Simulation summary

With MACE-MPA-0 (machine-learned potential), we obtain for trigonal Ga4Al2N5P [P3m1] a lowest zone-center optical phonon frequency (negative if imaginary) of 63.82 cm-1. With PET-OMat-S (machine-learned potential), we obtain for tetragonal PbGeC2 [P-4m2] (under uniaxial strain of +2% in the [110] direction, other dimensions fixed) a lowest zone-center optical phonon frequency (negative if imaginary) of 131.2 cm-1. Calculations on trigonal selenium [P3221] (+0.8% (10-10) biaxial strain) with PBEsol+D3(BJ) yield a lowest zone-center optical phonon frequency (negative if imaginary) of 125.2 cm-1. With PBE+D3(BJ), we obtain for rhombohedral ordered AlSe0.5S0.5 [R3m] a lowest zone-center optical phonon frequency (negative if imaginary) of 73.41 cm-1. Calculations on trigonal ordered Al0.25Ga0.75N [P3m1] (-0.75% [11-20] uniaxial strain) with GFN1-xTB (tight binding) yield a lowest zone-center optical phonon frequency (negative if imaginary) of 72.34 cm-1. Calculations on rhombohedral Li4AgCl5 [R-3m] with DFT-PBE yield a lowest zone-center optical phonon frequency (negative if imaginary) of 37.58 cm-1. With DFT-PBE, we obtain for tetragonal Li2CdSiS4 [I-4] (-3% [001] uniaxial strain) a lowest zone-center optical phonon frequency (negative if imaginary) of 88.06 cm-1 and a mean electronic dielectric constant ε∞ of 4.627. Calculations on c-zirconia with DFT-PBE yield a lowest zone-center optical phonon frequency (negative if imaginary) of 219.2 cm-1. With SevenNet-l3i5 (machine-learned potential), we obtain for Ni4AuAgSn4 [Pm] a lowest zone-center optical phonon frequency (negative if imaginary) of 35.66 cm-1. Calculations on monoclinic AgCu4Al5 [C2/m] with PET-OMat-S (machine-learned potential) yield a lowest zone-center optical phonon frequency (negative if imaginary) of 86.57 cm-1. With DFT-PBEsol, we obtain for geikielite (magnesium titanate) [R-3] (pressure: 10 GPa) a lowest zone-center optical phonon frequency (negative if imaginary) of 235.9 cm-1. Calculations on BaSr2Hf3O9 [P-3m1] with SevenNet-l3i5 (machine-learned potential) yield a lowest zone-center optical phonon frequency (negative if imaginary) of -97.25 cm-1. Calculations on Ti [P6/mmm] with GFN1-xTB (tight binding) yield a lowest zone-center optical phonon frequency (negative if imaginary) of -48.73 cm-1. Calculations on orthorhombic ordered Zr0.5Ti0.5O2 [Pmma] (-3% (001) biaxial strain) with DFT-r2SCAN yield a lowest zone-center optical phonon frequency (negative if imaginary) of -103.3 cm-1, a mean electronic dielectric constant ε∞ of 4.963 and a n_avg (long-wavelength limit, mean over directions) of 2.228. When Zr0.5Ti0.5O2 (Pbcn) is measured, the refractive index is 2.2 (film, at 500 nm). With MACE-MPA-0 (machine-learned potential), we obtain for BaCaRu2O6 [Imm2] a lowest zone-center optical phonon frequency (negative if imaginary) of -82.02 cm-1. Calculations on Ge3C [P3m1] with PET-OMAD-S (machine-learned potential) yield a lowest zone-center optical phonon frequency (negative if imaginary) of 32.02 cm-1. With DFT-PBEsol, we obtain for tetragonal BTiN2Cl [I-4m2] a lowest zone-center optical phonon frequency (negative if imaginary) of 168.0 cm-1, a mean electronic dielectric constant ε∞ of 10.32 and a n_avg (long-wavelength limit, mean over directions) of 3.213. With PET-OMat-S+D3(BJ) (machine-learned potential), we obtain for trigonal Cd2BeSeTe2 [P3m1] a lowest zone-center optical phonon frequency (negative if imaginary) of 17.49 cm-1. With DFT-r2SCAN, we obtain for tetragonal SrCaTi2O6 [I-42m] a lowest zone-center optical phonon frequency (negative if imaginary) of -91.63 cm-1, a mean electronic dielectric constant ε∞ of 5.652, a n_avg (long-wavelength limit, mean over directions) of 2.377 and a refractive index difference ne − no of 0.012. With PET-OMat-S (machine-learned potential), we obtain for rhombohedral TaSi4C5 [R3m] a lowest zone-center optical phonon frequency (negative if imaginary) of 78.41 cm-1. Calculations on a nanosheet of MoTe2 (molybdenum ditelluride) (under an in-plane biaxial strain of -1.2%) with PET-OMat-S (machine-learned potential) yield a lowest zone-center optical phonon frequency (negative if imaginary) of 114.9 cm-1. With DFT-PBE, we obtain for monoclinic GaAl2BN4 [Pm] a lowest zone-center optical phonon frequency (negative if imaginary) of -158.2 cm-1, a mean electronic dielectric constant ε∞ of 5.058 and a n_avg (long-wavelength limit, mean over directions) of 2.249. With PET-OMat-S (machine-learned potential), we obtain for tetragonal RbTi2PCl6 [P4/mmm] a lowest zone-center optical phonon frequency (negative if imaginary) of 62.08 cm-1. Calculations on Ag2HgSn [F-43m] with DFT-PBEsol yield a lowest zone-center optical phonon frequency (negative if imaginary) of 66.51 cm-1.